Calculated properties

Calculations on MgCu₄Au intermetallic [F4̄3m, no. 216] with r²SCAN yield an average partial charge on magnesium by Bader partitioning of 1.63 e, an average partial charge on copper by Bader partitioning of -0.20 e and an average partial charge on gold by Bader partitioning of -0.84 e.
Calculations on YScCo₂Al intermetallic [Imm2, no. 44] with r²SCAN yield an average partial charge on yttrium by Bader partitioning of 1.49 e, an average partial charge on scandium by Bader partitioning of 1.47 e, an average partial charge on cobalt by Bader partitioning of -1.71 e and an average partial charge on aluminum by Bader partitioning of 0.47 e.
With r²SCAN, we obtain for Na2Y2HfS6 [C2/m] an average partial charge on sodium by Bader partitioning of 0.87 e, an average partial charge on yttrium by Bader partitioning of 2.03 e, an average partial charge on hafnium by Bader partitioning of 2.29 e and an average partial charge on sulfur by Bader partitioning of -1.35 e.
With r²SCAN, we obtain for Cu₄AgBi intermetallic [F4̄3m, no. 216] an average partial charge on copper by Bader partitioning of -0.07 e, an average partial charge on silver by Bader partitioning of 0.01 e and an average partial charge on bismuth by Bader partitioning of 0.25 e.
Calculations on PbHg₂TeO₆ [R3̄, no. 148] with r²SCAN yield an average partial charge on lead by Bader partitioning of 1.51 e, an average partial charge on mercury by Bader partitioning of 1.06 e, an average partial charge on tellurium by Bader partitioning of 3.38 e and an average partial charge on oxygen by Bader partitioning of -1.17 e.
Calculations on La4NiAl12 [Im-3m] with r²SCAN yield an average partial charge on lanthanum by Bader partitioning of 1.02 e, an average partial charge on nickel by Bader partitioning of -1.93 e and an average partial charge on aluminum by Bader partitioning of -0.18 e.
Calculations on yttrium rhodium antimonide (YRh₂Sb₂) [P4/nmm, no. 129] with r²SCAN yield an average partial charge on yttrium by Bader partitioning of 1.77 e, an average partial charge on rhodium by Bader partitioning of -0.92 e and an average partial charge on antimony by Bader partitioning of 0.03 e.
Calculations on Ti₄In₂BN [P3̄m1, no. 164] with r²SCAN yield an average partial charge on titanium by Bader partitioning of 1.40 e, an average partial charge on indium by Bader partitioning of -0.83 e, an average partial charge on boron by Bader partitioning of -1.97 e and an average partial charge on nitrogen by Bader partitioning of -1.98 e.
With r²SCAN, we obtain for cesium iridium fluoride (Cs₃IrF₇) [P4/mbm, no. 127] an average partial charge on cesium by Bader partitioning of 0.93 e, an average partial charge on iridium by Bader partitioning of 2.14 e and an average partial charge on fluorine by Bader partitioning of -0.70 e.
Calculations on chromium carbide (Cr₂₃C₆) [Fm3̄m, no. 225] with r²SCAN yield an average partial charge on chromium by Bader partitioning of 0.45 e and an average partial charge on carbon by Bader partitioning of -1.73 e.
Calculations on RbAgAl2I8 [P-3] with r²SCAN+rVV10 yield an average partial charge on rubidium by Bader partitioning of 0.88 e, an average partial charge on silver by Bader partitioning of 0.42 e, an average partial charge on aluminum by Bader partitioning of 2.18 e and an average partial charge on iodine by Bader partitioning of -0.71 e.
Calculations on AgHgSBr [Pmma, no. 51] with r²SCAN+rVV10 yield an average partial charge on silver by Bader partitioning of 0.46 e, an average partial charge on mercury by Bader partitioning of 0.61 e, an average partial charge on sulfur by Bader partitioning of -0.50 e and an average partial charge on bromine by Bader partitioning of -0.57 e.